Simulation summary

clean Co(0001) surface, surface Co atom (bonded to 9 Co, and to C of the adsorbate; 0.1 Å above the adsorbate-free surface's top heavy atom; one of 3 alike) beside reacted SiMe3(NHSiMe3) (split into C5H16NSi2 (on Co) and CH3 (on Co)), coverage 0.68 per nm² | RPBE ΔSCF on r2SCAN+rVV10 geometries (remark: its lab check passed, but had no case like this; other products may be lower; about the mean of a spin-split line) | binding energy offset of the cobalt 2p3/2 photoemission peak from the substrate's own peak -0.13 eV